Simulation summary

* a-InGaZnO$_4$ (low density, 5.24 g/cc), In atom (neighbours O at 2.06, 2.16, 2.18, 2.19, 2.24 and 2.28 Å; nearest metal Zn at 3.01 Å; 4.04 Å from the defect) at an O vacancy (charge +1; the missing O was bonded to 1 Ga and 2 Zn; nearest metals Ga at 1.5 Å, Zn at 1.8 Å, Zn at 2.1 Å, Zn at 3.4 Å and Ga at 3.6 Å): r²SCAN (remark: not checked against measurements; a learned potential made the glass; this method's Ga and In couplings were 30 to 70% too small in two measured radicals; the isotropic part lacks core polarization; this form is never the stable one in HSE06) ¹¹⁵In isotropic hyperfine coupling constant 85.5 MHz, principal value of A(¹¹⁵In) with the smallest magnitude 81.8 MHz, ¹¹⁵In A-tensor principal value (middle by absolute value) 82.4 MHz, ¹¹⁵In hyperfine coupling tensor principal component (largest in magnitude) 92.3 MHz
* amorphous In-Zn-O with In:Zn = 1:3, In atom (neighbours O at 2.12, 2.19, 2.20, 2.20, 2.24 and 2.33 Å; nearest metal Zn at 2.96 Å; 4.71 Å from the defect) at an O vacancy holding two H (charge +1; as two H on metals; the missing O was bonded to 4 Zn; nearest metals Zn at 1.7 Å, Zn at 2.0 Å, Zn at 2.5 Å, Zn at 3.2 Å and Zn at 3.5 Å): r²SCAN (remark: a learned potential made the glass; the structure isn't a minimum in HSE06; this method's Ga and In couplings were 30 to 70% too small in two measured radicals; the isotropic part lacks core polarization; this form is never the stable one in HSE06) ¹¹⁵In isotropic hyperfine coupling constant -32.1 MHz, principal value of A(¹¹⁵In) with the smallest magnitude -30.9 MHz, ¹¹⁵In A-tensor principal value (middle by absolute value) -32.4 MHz, ¹¹⁵In hyperfine coupling tensor principal component (largest in magnitude) -32.9 MHz
* amorphous In-Ga-Zn-O (In:Ga:Zn = 2:1:1), In atom (neighbours O at 2.14, 2.15, 2.17, 2.17 and 2.41 Å; nearest metal Ga at 3.15 Å; 2.27 Å from the defect) at an O vacancy (charge +1; the missing O was bonded to 3 In and 1 Zn; nearest metals In at 2.1 Å, Zn at 2.2 Å, In at 2.3 Å, In at 2.5 Å and Ga at 3.3 Å): LAK on r2SCAN geometries (remark: not checked against measurements; a learned potential made the glass; it may ionize in a larger cell; the isotropic part lacks core polarization; this form is never the stable one in HSE06) ¹¹⁵In isotropic hyperfine coupling constant 1193 MHz, principal value of A(¹¹⁵In) with the smallest magnitude 1166 MHz, ¹¹⁵In A-tensor principal value (middle by absolute value) 1168 MHz, ¹¹⁵In hyperfine coupling tensor principal component (largest in magnitude) 1245 MHz
* amorphous In-Ga-Zn-O (In:Ga:Zn = 2:1:2), In atom (neighbours O at 2.10, 2.12, 2.17, 2.19 and 2.25 Å; nearest metal In at 3.24 Å; 2.22 Å from the defect) at an O vacancy (charge +1; the missing O was bonded to 2 In, 1 Ga and 1 Zn; nearest metals Zn at 1.9 Å, In at 2.2 Å, Ga at 2.4 Å, In at 2.6 Å and Zn at 3.1 Å): HSE06 on r2SCAN geometries (remark: not checked against measurements; a learned potential made the glass; it may ionize in a larger cell; this method's Ga and In couplings were 30 to 70% too small in two measured radicals; the isotropic part lacks core polarization; this form is never the stable one in HSE06) ¹¹⁵In isotropic hyperfine coupling constant 628 MHz, principal value of A(¹¹⁵In) with the smallest magnitude 614 MHz, ¹¹⁵In A-tensor principal value (middle by absolute value) 616 MHz, ¹¹⁵In hyperfine coupling tensor principal component (largest in magnitude) 655 MHz